{"formula": "ThCr2Si2-type PuCo₂Si₂", "xc": "DFT (r2SCAN)", "largest atomic moment [μB]": 4.70, "magnetisation [T]": 0.00, "size of the spin polarisation at Fermi level [%]": 0.00, "lead of parallel spins over the best other order [meV per magnetic atom]": -78}
{"formula": "LaGaOSe₂", "sg": "#29", "case": "(0 1 0) slab", "xc": "r2SCAN+rVV10", "semilocal electron affinity [eV]": 4.96, "semilocal ionisation energy [eV]": 6.89}
{"formula": "Sr₂Pt₇Ga₁₂", "sg": "#174", "case": "Clᵢ center", "xc": "DFT (r2SCAN)", "volume that one added Cl atom takes up [Å³]": 31.7, "change of the cell's net moment with one Cl atom added [μB]": 0.00}
{"formula": "ordered CuAlSe₁.₅S₀.₅", "sg": "#5", "case": "(1 1 -1) slab", "xc": "DFT (r2SCAN)", "surface energy [J/m²]": 0.51}
{"formula": "ordered Cd₀.₈Zn₀.₂Te", "sg": "#160", "xc": "the study of doping limits (r2SCAN, against HSE06's band edges)", "n-type doping limit below the conduction-band bottom [eV]": -0.24, "p-type doping limit above the valence-band top [eV]": -0.27}
{"formula": "V₆AlSn", "sg": "#200", "xc": "DFT (r2SCAN)", "net magnetic moment [μB per atom]": 0.00}
{"formula": "Zr₈C₄O₃", "sg": "#166", "case": "(0001) slab, slab: large", "xc": "DFT (r2SCAN)", "adsorption energy of CO by r2SCAN [eV]": -3.169}
{"formula": "Ta₃Ge₂", "sg": "#127", "xc": "DFT (PBEsol)", "bulk modulus [GPa]": 206}
{"formula": "GdCu₂O₄", "sg": "#15", "xc": "DFT (r2SCAN)", "bulk modulus [GPa]": 171}
{"formula": "TaCu", "sg": "#129", "case": "(1 1 0) slab", "xc": "r2SCAN+rVV10", "surface energy [J/m²]": 2.58}
{"formula": "ordered Ba₀.₅Sr₀.₅O₂", "sg": "#12", "xc": "DFT (r2SCAN)", "volume [Å³ per atom]": 16.1}
{"formula": "KGe3P3", "sg": "Pmc21", "xc": "DFT (r2SCAN)", "formation energy [eV per atom]": -0.26}
{"formula": "Pd₅PbP", "sg": "#123", "xc": "DFT (r2SCAN)", "bulk modulus [GPa]": 154}
{"formula": "La2ZnSnBi3", "sg": "P-4m2", "case": "(112) surface", "xc": "RPBE", "adsorption energy of N by RPBE [eV]": -0.20}
{"formula": "Na4SiSe4", "sg": "Pnma", "xc": "r2SCAN+rVV10", "shear modulus [GPa]": 12, "Young's modulus [GPa]": 31}
{"formula": "LiAgMgI₄", "sg": "#82", "xc": "TASK", "calculated excess of the least direct gap over the band gap in TASK [eV]": 0.00}